{"compound": "BaZn2S3", "space_group": "Pmn2_1, #31", "method": "HSE06", "theoretical band gap E_g [eV]": 3.17}